Computed values

Q: What does HSE06 ΔSCF give for an In atom (bonded to 5 O at 1.98 to 2.43 Å; 3.3 Å from the defect's centre; 0.7 Å into the amorphous SiO2 from the interface) at an O vacancy (charge 0; 1.3 Å into the amorphous InGaZnO4 from the interface) in a stack of amorphous SiO2/amorphous InGaZnO4 heterostructure (remark: atoms' shifts narrowly missed their lab check; one small model of the interface; includes a wider rearrangement of the stack; includes this model's interface dipole)?
A: The In 3d core-electron binding energy shift (ΔCEBE), zeroed at the interior average of the amorphous InGaZnO4 film without the defect is 0.56 eV.

Task: estimate the LAK ΔSCF on r2SCAN geometries result for an In atom (neighbours O at 2.12, 2.13, 2.19, 2.31 and 2.59 Å; H at 1.82 Å; nearest metal In at 3.19 Å; 1.82 Å from the defect) at an O vacancy holding two H (charge 0; as two H on metals; the missing O was bonded to 4 In; nearest metals In at 2.1 Å, In at 2.2 Å, In at 2.7 Å, In at 3.0 Å and In at 3.5 Å) in amorphous In-Zn oxide (In:Zn = 2:1) (remark: not checked against measurements; a learned potential made the glass; the structure isn't a minimum in HSE06).
Answer: In 3d chemical shift in binding energy, referenced to the average of all In sites in the defect-free film 0.15 eV

Q: What does r2SCAN ΔSCF give for an In atom (with a share of the trapped electrons; neighbours O at 2.13, 2.16 and 2.19 Å; nearest metal In at 3.18 Å; 2.95 Å from the defect) at interstitial H (charge -1; as a hydroxyl; nearest metals In at 2.9 Å, In at 2.9 Å, In at 2.9 Å, In at 3.0 Å and In at 3.0 Å) in In2O3 with an amorphous structure (remark: not checked against measurements; a learned potential made the glass; it may ionize in a larger cell; metals trap two of the electrons, and in HSE06 such forms are almost never as stable as charge +1; includes a lasting rearrangement of the glass; without the cell's charged background, about 0.2 eV higher per unit of positive charge)?
A: The In 3d chemical shift in binding energy, referenced to the average of all In sites in the defect-free film is -0.56 eV.

Task: estimate the LAK ΔSCF on r2SCAN geometries result for an In atom (neighbours O at 2.01, 2.06, 2.11 and 2.15 Å; nearest metal Ga at 3.27 Å; 3.5 Å from the defect) at interstitial H (charge +1; as a hydroxyl; nearest metals Ga at 2.4 Å, Ga at 2.7 Å, In at 2.8 Å, Ga at 3.1 Å and Ga at 3.4 Å) in amorphous mixed oxide of indium, gallium and zinc in the atomic proportions 3:2:1 (remark: not checked against measurements; a learned potential made the glass; without the cell's charged background, about 0.2 eV higher per unit of positive charge).
Answer: In 3d chemical shift in binding energy, referenced to the average of all In sites in the defect-free film 0.67 eV

Q: What does LAK ΔSCF on r2SCAN geometries give for an In atom (neighbours O at 2.07, 2.08, 2.16, 2.41 and 2.61 Å; H at 1.92 Å; nearest metal Zn at 3.24 Å; 1.92 Å from the defect) at an O vacancy holding one H (charge +1; as H on metal; the missing O was bonded to 3 In; nearest metals In at 2.0 Å, In at 2.0 Å, In at 2.2 Å, Ga at 3.5 Å and Zn at 3.7 Å) in amorphous mixed oxide of indium, gallium and zinc in the atomic proportions 3:1:2 (remark: not checked against measurements; a learned potential made the glass; without the cell's charged background, about 0.2 eV higher per unit of positive charge)?
A: The In 3d chemical shift in binding energy, referenced to the average of all In sites in the defect-free film is 0.32 eV.

Task: estimate the HSE06 ΔSCF on r2SCAN geometries result for a vacancy of P next to interstitial H in zinc-blende InP (F-43m) (charge 0, atom: In with 1 H at 2.01 Å and 3 P at 2.53 to 2.60 Å, 2.0 Å from the defect) (remark: such values missed their lab check, which had only other elements; one k-point can split like atoms by about 0.3 eV).
Answer: ΔEB(In 3d) relative to the perfect crystal 0.35 eV

Task: estimate the r2SCAN ΔSCF result for an In atom (with a share of the trapped electrons; neighbours O at 2.15, 2.23, 2.31, 2.31 and 2.34 Å; nearest metal In at 2.81 Å; 2.98 Å from the defect) at interstitial H (charge -1; as a hydroxyl; nearest metals Zn at 2.2 Å, Zn at 2.3 Å, Ga at 2.4 Å, In at 2.7 Å and In at 3.0 Å) in InGaZnO4 with an amorphous structure (remark: not checked against measurements; a learned potential made the glass; it may ionize in a larger cell; metals trap two of the electrons, and in HSE06 such forms are almost never as stable as charge +1; includes a lasting rearrangement of the glass; without the cell's charged background, about 0.2 eV higher per unit of positive charge).
Answer: In 3d chemical shift in binding energy, referenced to the average of all In sites in the defect-free film -0.64 eV

Task: estimate the PBEsol ΔSCF on HSE06 geometries result for an In atom (bonded to 5 O at 2.07 to 2.29 Å; 4.8 Å into the amorphous InGaZn4O7 from the interface) in a stack of amorphous HfO2/amorphous InGaZn4O7 heterostructure (remark: atoms' shifts narrowly missed their lab check; one small model of the interface).
Answer: ΔBE(In 3d) vs. the amorphous InGaZn4O7 interior mean 0.18 eV, In 3d binding energy shift without final-state screening, measured from the average line inside the amorphous InGaZn4O7 0.21 eV and ΔBE(In 3d) from final-state screening (vs. a-InGaZn4O7 interior average) -0.03 eV